Calculated properties

Q: What does HSE06 on r²SCAN geometries give for GaP (F-43m) with S on 3.12% of the P sites (7.7×10²⁰ cm⁻³) (periodic array of neutral dopants, at the undoped r2SCAN lattice, no spin-orbit coupling) (remark: not checked against measurements)?
A: The number of conduction-band electrons per donor is 1 and the computed intrinsic band gap of the host material is 2.262 eV.

Q: What does HSE06 on r²SCAN geometries give for indium interstitial in amorphous CaMgSi₂O₆ (charge +1, Fermi level at the gap centre, ⟨lowest-energy site⟩ averaged over the simulation cells) (remark: not checked against measurements; a learned potential made the glass)?
A: The solution energy referenced to the isolated In atom is -1.40 eV.

Task: estimate the DD-RSH-CAM result for a K-for-Ga substitution in ZnInGaO₄ (R3m, no. 160).
Answer: 0–0 transition energy for electron capture starting from charge state 0 2.58 eV, relaxation energy for electron capture in charge state 0 1.10 eV, ⟨ħω⟩ (e⁻ capture, initial q = 0) 49 meV, lower-bound estimate of the Huang–Rhys parameter S for electron trapping in charge state 0 22.4, classical CC-diagram barrier to nonradiative electron trapping by a defect of charge 0 0.49 eV and photoluminescence peak energy for radiative recombination of a conduction-band electron with the defect in charge state 0 1.48 eV

Task: estimate the LAK on r²SCAN geometries result for the O atom (of those within 4 Å) whose 1s level changes most at an O vacancy (charge 0) in non-crystalline In–Ga–Zn oxide with [In]:[Ga]:[Zn] = 3:1:1 (remark: such values missed their lab check; a learned potential made the glass; some sites may ionize in a larger cell; some sites aren't minima in HSE06; some sites include a lasting rearrangement of the glass).
Answer: average absolute quadrupolar coupling constant C_Q of O-17, 6 sites bonded to 3 In 4.57 MHz, absolute value of C_Q(¹⁷O), averaged over the 4 sites with 3 In + 1 Ga coordination 2.39 MHz and size of the quadrupole coupling C_Q of ¹⁷O, mean over the 3 sites where it's bonded to 1 In, 1 Ga and 2 Zn 2.68 MHz

Task: estimate the DFT-HSE06 result for oxygen vacancy with incorporated hydrogen near the interface between amorphous La₂O₃ and the amorphous SiO₂ beneath it (a-SiO₂ side of interface 1, d = 0.3 Å) (remark: one site in one model; the passivant doesn't stay bonded at the defect; its depth differs with its charge).
Answer: total spin magnetization in charge state +3 0.00 Bohr magnetons, d(H–O), shortest bond of the H atom, q = +3 0.980 Å and IAO charge on the hydrogen atom (q = +3) 0.39 e

Task: estimate the rev-vdW-DF2 result for CNH(a) → NH(a) + C(a), Ni₂Al₃(101̄1), Al termination (remark: not checked against measurements).
Answer: ΔE of reaction with adsorbates at infinite separation -1.60 eV

Task: estimate the HSE06 ΔSCF on r²SCAN geometries result for P on N's site in wurtzite AlN (P63mc) (charge +4, atom: N with 1 P at 1.76 Å and 3 Al at 1.87 to 1.98 Å, 1.8 Å from the defect) (remark: such values missed their lab check; metastable, as the same atoms form a lower defect; an unsure alignment).
Answer: binding-energy shift of the N 1s photoemission peak from its position in the defect-free material 3.19 eV

Q: What does RPBE//rev-vdW-DF2 give for Si₂H₆(ads) → SiH₃SiH₂(ads) + H(ads) over Cp-precovered (1.9 per nm²) Ni/Si-terminated NiSi(111) (1.54 nm² surface supercell) (remark: not checked against measurements)?
A: The ΔE of reaction with adsorbates at infinite separation is -1.33 eV.

Task: estimate the r²SCAN+rVV10 result for the reaction C3H8(g) → CH(CH3)2* + H* (dissociative adsorption; CH(CH3)2 goes to the In atom and H to the N atom) at two bonded surface atoms (bare In and bare N) on clean InN(101̄0) surface (surface cell area 1.61 nm²).
Answer: zero-point energy correction to the adsorption energy before reaction 0.02 eV and ΔZPE of reaction (separated reactants → product) 0.01 eV

Q: What does optB88-vdW//rev-vdW-DF2 give for SiH₃Cl(a) → SiH₃(a) + Cl(a) on Si-terminated TaSi₂(101̄2) predosed to a coverage of 6.5 I atoms/nm² (1.53 nm² surface supercell) (remark: the same calculation in rev-vdW-DF2 missed its lab check on clean surfaces' barriers; the surface itself rearranges; an adsorbed state may be short-lived; the barrier may be far too high, as the path may not begin at the reactant's lowest pose; the search may have missed a lower arrangement of the layer)?
A: The forward barrier Ea,fwd, referenced to the adsorbed reactant is 1.91 eV.

Task: estimate the r²SCAN+rVV10 result for the reaction ZrCp(NMe2)3 → Zr(C5H5)(NMe2)2* + NMe2* (dissociative adsorption) on bare Si(100), with buckled dimers (p(2×2)) (1.18 nm² cell) (remark: crowded by its periodic images; its k-points omit Γ, so the gap may be too wide).
Answer: computed thin-slab band gap with surface states for the activated complex 0.62 eV

Q: What does PBEsol on r²SCAN geometries give for molybdenum interstitial in amorphous La₂Si₂O₇ (charge +3, Fermi level at the gap centre, ⟨lowest-energy site⟩ averaged over the simulation cells) (remark: not checked against measurements; a learned potential made the glass)?
A: The formation energy in the Mo-rich limit (bulk Mo reference) is 1.16 eV and the solution energy referenced to the isolated Mo atom is -5.96 eV.

Q: What does HSE06-D3(BJ)//r²SCAN+rVV10 give for the reaction O-AlMe2* + Me2NNH2 → O-AlMe(NHNMe2)* + CH4 (co-reactant's ligand exchange; following O-H* + AlMe3 → O-AlMe2* + CH4; the grafted Al is bonded to one O and one OH of the surface) on α-cristobalite SiO₂(101) with a single-silanol density of 4.9 nm⁻² (1.63 nm² surface cell) (remark: r2SCAN+rVV10 missed its lab check on barriers)?
A: The activation energy Ea measured from the adsorbed state is 0.85 eV, the ETS relative to the separated reactants is -0.36 eV and the reverse barrier height measured from the adsorbed product state is 0.60 eV.

Q: What does HSE06 on r²SCAN geometries give for an In atom (bonded to 5 O at 2.06 to 2.29 Å) in amorphous oxide of In and Ga in the atomic ratio 1:1 (undefected host, quenched structure no. 8) (remark: such values missed their lab check, which had only other elements; a learned potential made the glass)?
A: The nuclear quadrupole interaction constant C_Q(¹¹⁵In) is -166 MHz.

Task: estimate the rev-vdW-DF2 result for the band of the symmetric N-H stretch of hydrogen-bonded NH2 bonded to Si (one mode per cell) at the reacting site after the step N-H* + HfCl4 → N-HfCl3* + HCl on amorphous Si₃N₄ at surface coverages of 4.3 nm⁻² for NH₂ and 4.3 nm⁻² for NH (1.2 nm² supercell) (remark: not checked against measurements; one small patch, and a learned potential made the glass; the product may have lower forms).
Answer: integrated IR absorption intensity per cell, polarised along the surface normal 36 km/mol

Q: What does rev-vdW-DF2 give for a bilayer of PtSSe (Se-Pt-S from the bottom) on GaS in AbbA AcB stacking (sites lettered from the bottom, anions in capitals, strained to a common lattice) (remark: not checked against measurements; sensitive to the choice of valence shells)?
A: The energy with respect to the AbbA BaC stacking configuration is 64.42 meV per unit cell and the vertical distance between the nearest atomic planes of adjacent layers is 3.766 Å.

Q: What does RPBE//rev-vdW-DF2 give for the reaction AlH(CH3)2* → AlH(CH3)* + CH3* on Al-terminated RuAl(100) precovered with 2.5 acac per nm² (1.61 nm² cell, acac: acetylacetonate) (remark: this method puts whole depositions too far uphill)?
A: The ΔE of reaction with adsorbates at infinite separation is -0.69 eV.

Task: estimate the RPBE result for Rh (Fm3̄m, no. 225) (under uniaxial tension along [221], all other stress components relaxed).
Answer: true stress at 1% tensile strain 3.85 GPa, true stress at 2.5% tensile strain 8.97 GPa, true stress at 5% tensile strain 15.6 GPa and true stress at 7.5% tensile strain 19.7 GPa

Task: estimate the ωB97M-V//r²SCAN+rVV10 result for the reaction Zr(OCH3)2* + 2 F* → Zr vacancy + ZrF2(OCH3)2(g) at a top Zr atom (originally bonded to 6 F; already out on the surface, 6.4 Å from its lattice site) on fluorine-terminated m-ZrO₂(1̄11) with a F surface density of 18.0 nm⁻² (1.33 nm² supercell with the surface rebuilt) (remark: not checked against measurements; includes a rearrangement of the surface; the surface has many rebuilt forms, and lower ones may exist; the surface is metastable, as it has a lower form).
Answer: desorption energy (E_des) of the etch product 3.39 eV

Task: estimate the DFT (LDA) result for a 6-layer stack of WS2 in AbA CaC AbA CaC AbA BcB stacking (sites lettered from the bottom, anions in capitals) (remark: not checked against measurements).
Answer: cell parameter a (kept at the isolated-layer value) 3.131 Å, electrostatic potential jump from the vacuum below to the vacuum above -79.1 mV and out-of-plane polarization P_2D (positive upward) -0.700 pC/m

Task: estimate the ωB97X-D3(BJ) result for the gas-phase silylation W((CH3)3CN)2(N(CH3)2)2 + Si2H6 → W((CH3)3CN)2(N(CH3)2)(SiH3) + SiH3N(CH3)2.
Answer: entropy of reaction at 298 K and 1 bar 17.3 J/(mol K) and ZPE contribution to the enthalpy of reaction 4.9 kJ/mol

Task: estimate the RPBE + harmonic transition-state theory on rescaled rev-vdW-DF2 geometries and vibrations result for inward hopping of H at the Si termination of PtSi(011) (axes b < a < c, the most weakly bound atom of an adsorbed layer of 10.1 H atoms/nm² (8 per cell), with the others left on the surface, from its most stable site on the surface to that up to 2.37 Å deep, no tunneling) (remark: not checked against measurements; metastable, as a structure with two adatoms bonded lies lower).
Answer: log₁₀ rate constant (s⁻¹) at 200 °C -1.0, log₁₀ rate constant (s⁻¹) at 300 °C 1.4 and log₁₀ rate constant (s⁻¹) at 400 °C 3.1

Task: estimate the RPBE//r²SCAN+rVV10 result for the reaction Sn* + 4 F* + 4 SiBr4(g) → Sn vacancy + SnBr4(g) + 4 SiFBr3(g) at a top Sn atom (originally bonded to 5 O and 1 F) on fluorinated rutile SnO₂(110) (9.3 F/nm²) (surface unit cell of 1.29 nm²) (remark: r2SCAN+rVV10 missed its lab check on which materials etch; sensitive to the slab's thickness).
Answer: overall reaction energy per atom removed -1.22 eV

Q: What does RPBE//rev-vdW-DF2 give for AlH₃(N(CH₃)₃)* → AlH₃* + N(CH₃)₃* on Ru(0001) precovered with 5.9 Cl per nm² (1.02 nm² surface supercell) (remark: the barrier may be too high, as the path starts above the reactants' lowest state)?
A: The forward barrier Ea,fwd, referenced to the adsorbed reactant is 1.53 eV, the energy of the activated complex relative to the reactant in the gas phase is -0.60 eV and the coverage-induced shift of the transition-state energy from its clean-surface value, both relative to the gas phase is 1.23 eV.